Simulation summary

## In$_4$SbSe$_3$ (space group #139), neutral In-site vacancy (VIn) (next to 2 Sb and 4 Se), 32-atom host supercell, chemical potentials taken from the elemental phases
HSE06 results
remark: doubtful: it includes the strain energy of another functional's geometry
formation energy: 0.5 eV

## BaH4O2Br2 (space group C2/c), neutral O vacancy, 36-atom cell, from the pure elements
AM05 results
remark: doubtful: it includes the strain energy of another functional's geometry
formation energy: 3.4 eV

## (110)-oriented Al$_4$NiPtRu$_2$ surface (space group #99), slab thickness = 4.3 Å
HSE06 results
work function: 4.9 eV

## SrAg2SeTe (space group P3m1)
PBEsol results
remark: doubtful: the gap is so narrow that the bands may be inverted
electron effective mass: 0.07 m_e

## InMnTiS3 (space group Cmcm), neutral S-on-Ti antisite, 36-atom cell
HSE06 results
remark: not the ground state; doubtful
net spin magnetization integrated over the cell: 25.97 μ_B
largest local magnetic moment (spin contribution): 4.309 μ_B

## Ga$_2$ZnPo$_2$Te$_2$ (space group #5)
PET-MAD-S 1.6 (machine-learned potential) results
shear modulus (VRH average): 19.71 GPa
E$_{Hill}$: 49.34 GPa
highest Gamma-point phonon wavenumber of the calculated cell: 212.1 cm-1
excess enthalpy over a mechanical mixture of Fmm2 ZnGa$_2$Po$_4$ and Fmm2 ZnGa$_2$Te$_4$: 10.40 meV per atom
Poisson's ratio (Voigt–Reuss–Hill average): 0.252
isotropic aggregate V$_P$: 3.009 km s⁻¹

## Ga$_2$Al$_2$PAs$_2$Sb (space group #1)
PET-OMat-S (machine-learned potential) results
shear modulus (VRH average): 37.73 GPa
E$_{Hill}$: 93.92 GPa
highest Gamma-point phonon wavenumber of the calculated cell: 385.1 cm-1
excess enthalpy over a mechanical mixture of I-4 Ga$_4$PAs$_2$Sb and I-4 Al$_4$PAs$_2$Sb: 0.914 meV per atom
Poisson's ratio (Voigt–Reuss–Hill average): 0.245
Vickers hardness predicted by an empirical model: 5.697 GPa

## B20 CoSi
PBEsol+DMFT results
max. long-lived d moment (PM state): 0.073 μ_B
maximum equal-time d-shell moment: 1.273 μ_B

## NiAg4Al5 (space group Pm), neutral Ni-on-Al antisite (site 1 of 5), 40-atom cell
WC results
mean density of states in a window of roughly ±0.4 eV centred on E$_F$: 0.307 states/eV per atom

## Hg$_5$Cd$_2$Te$_7$ (space group #119), neutral Cd-site vacancy (VCd), 28 atoms/cell
PBEsol results
remark: doubtful
net spin magnetization integrated over the cell: 0.350 μ_B
largest local magnetic moment (spin contribution): 0.051 μ_B

## Ru$_3$TaGe$_2$, film with its surfaces parallel to the (101) planes, thickness t ≈ 11 Å (ordered-cell indices), Pt substitution at the outermost Ru sites
PBEsol results
theoretical E$_g$: 0.0 eV

## LuIrAl (space group P-62m), Sn substituting for Al, 16.7% Sn
WC results
mean density of states in a window of roughly ±0.4 eV centred on E$_F$: 0.602 states/eV per atom

## VMoS$_3$Te (space group #187), W on the Mo site (W$_\text{Mo}$) (next to 6 S), 1-in-6 replacement
PET-OMat-S (machine-learned potential) results
remark: doubtful: it includes the strain energy of another functional's geometry
ΔE$_{sub}$: 0.2 eV

## AlCoGe (space group #129), Pb on the Ge site (PbGe), 1-in-8 replacement
r2SCAN+rVV10 results
mean density of states in a window of roughly ±0.4 eV centred on E$_F$: 0.361 states/eV per atom
spin polarization near the Fermi level: 15.50 %
net spin magnetization integrated over the cell: 4.665 μ_B
largest local magnetic moment (spin contribution): 0.701 μ_B

## Bi$_3$CoMn$_2$S$_6$ (space group #12)
HISS results
remark: doubtful
mean atomic volume: 22 A^3/atom

## Ba3Mg2As4 (space group C2/m), (010) surface, 6.8 Å film
PBEsol results
electron affinity (EA): 3.0 eV

## Ir$_4$PdTi$_{11}$ (space group #71), closely spaced dopants
PET-OMAD-S (machine-learned potential) results
pair interaction energy E$_{int}$ (negative values indicate attraction): 0.245 eV

## CuAu$_2$ (space group #139), Hg on the Au site (HgAu), 1-in-18 replacement
PBEsol+D3(BJ)-ATM results
mean density of states in a window of roughly ±0.4 eV centred on E$_F$: 0.269 states/eV per atom

## Ge3BiGaTe6 (space group Cm)
HSEsol results
remark: doubtful: the average over energy may be far from the value at the Fermi level itself, and can even change the other way
mean density of states in a window of roughly ±0.4 eV centred on E$_F$: 0.282 states/eV per atom

## (100)-oriented MnBiO$_3$ surface (space group #62), slab thickness = 5.6 Å
PBEsol results
electron affinity (EA): 4.6 eV

## Sb$_6$S$_4$Se$_2$Te$_3$ (space group #8), nanosheet, 2-layer
rVV10 results
remark: doubtful
VBM depth below vacuum: 5.0 eV

## (010)-oriented VSc$_2$C$_2$ surface (space group #15), slab thickness = 14.5 Å
PBEsol results
mean density of states in a window of roughly ±0.2 eV centred on E$_F$: 0.706 states/eV per atom

## (001)-oriented Al$_3$Ga$_2$N$_5$ surface (space group #12), slab thickness = 9.2 Å
PBEsol results
electron affinity (EA): 3.2 eV

## Al$_{12}$W (space group #204), Sr on the W site (SrW), 1-in-4 replacement
r2SCAN results
a: 7.639 angstrom
average of the 12 shortest interatomic distances from the doping site: 3.017 angstrom
change in cell volume per atom: 4.019 %